Computed values

1. amorphous In-Ga mixed oxide with a molar In-to-Ga ratio of 3:1, O atom (neighbours In at 2.13 Å (which has 7 O), In at 2.14 Å (5 O), In at 2.16 Å (6 O), In at 2.32 Å (6 O)), pristine, quenched model 1: r2SCAN ΔSCF (remark: not checked against measurements; a learned potential made the glass) O 1s core-level binding energy shift relative to the O average in the defect-free film -0.25 eV
2. layered hexagonal (held flat) Al0.67Sc0.33N with B on 16.7% of the cation sites, clamped to the wurtzite phase's (0001) plane at +3% biaxial strain, one quasi-random Al24Sc16B8N48 cell: DFT-PBEsol (remark: not checked against measurements) a 3.319 Å, lattice parameter c 4.551 Å
3. a free-standing (001) film of 6 cation layers cut from polar orthorhombic (Pca21) ZrO2, polar axis c, with 2 × (O added as a peroxide) on each face per 27 Å² cell, faces named by its polarization as cut: r2SCAN+rVV10 (remark: not checked against measurements; the film left that phase as it relaxed, and what it became depends on the search) mean cation–O bond length for 3-coordinate O on the negatively polarized surface 2.07 Å, mean QTAIM charge of O coordinated by 3 cations at the negative-polarization surface -1.30 e, mean cation–O bond length for 4-coordinate O on the negatively polarized surface 2.24 Å, mean QTAIM charge of O coordinated by 4 cations at the negative-polarization surface -1.37 e, mean bond length of peroxide O bound to 1 cation (at the polarization's negative face) 2.02 Å, mean Bader charge of peroxide O bound to 1 cation (at the polarization's negative face) -0.51 e
4. an isolated pair of neutral He and Li atoms, lowest electronic state found, relative to the separate atoms: scalar-relativistic PBE0 (remark: not checked against measurements) interaction energy at a separation of 2 Å 0.231 eV, interaction energy at a separation of 2.2 Å 0.182 eV, interaction energy at a separation of 2.4 Å 0.140 eV, interaction energy at a separation of 2.6 Å 0.105 eV, interaction energy at a separation of 2.8 Å 0.076 eV, interaction energy at a separation of 3 Å 0.054 eV
5. polar orthorhombic HfO<sub>2</sub> (space group Pca2₁), stress-free, uniform polarization reversal with the polar and spacer layers swapping roles: RPA@r2SCAN on r2SCAN+rVV10 geometries (remark: not checked against measurements; another path to the same state is lower) energy barrier for polarization reversal 98.0 meV per formula unit
6. O vacancy near the interface of HfO<sub>2</sub>/SiO<sub>2</sub> on the (001) surface of Si, interface 2: first SiO<sub>2</sub>/HfO<sub>2</sub> interface, depth in amorphous HfO<sub>2</sub>: 1.6 Å, nearest neighbors of site: 3 Hf: HISS (remark: one site in one model; one charge is only metastable; the glass itself may hold the carrier; the defect moves or rebonds away from this site; a lower structure may be missing; the same calculation in HSE06 missed its lab check) ε(+2/+1) − E<sub>VBM</sub>, Si 1.79 eV, ε(+2/0) − E<sub>VBM</sub>, Si 1.68 eV
7. InGaZnO<sub>4</sub> (amorphous, quench rate = 3 K/ps), Ga atom (bonded to 6 O at 1.88 to 2.26 Å), pristine, quenched model 8: DFT-r2SCAN (remark: such values missed their lab check; a learned potential made the glass) C_Q(⁷¹Ga) -11.8 MHz, EFG tensor asymmetry 0.66
8. amorphous phase of In-Ga-Zn-O with 1:3:6 cation stoichiometry, Zn atom (neighbours O at 1.91, 1.98, 2.00 and 2.09 Å; nearest metal Ga at 2.76 Å; 3.48 Å from the defect) at interstitial H (charge 0; as H on metal; nearest metals Zn at 1.8 Å, Zn at 1.8 Å, Ga at 2.4 Å, Ga at 2.7 Å and Zn at 3.0 Å): DFT-r2SCAN (remark: a learned potential made the glass; the structure isn't a minimum in HSE06; the isotropic part lacks core polarization; this form is never the stable one in HSE06) a<sub>iso</sub>(⁶⁷Zn) -5.9 MHz, principal value of A(⁶⁷Zn) with the smallest magnitude -5.1 MHz, intermediate-magnitude principal value of the ⁶⁷Zn hyperfine tensor -6.0 MHz, principal ⁶⁷Zn HFCC (largest in magnitude) -6.8 MHz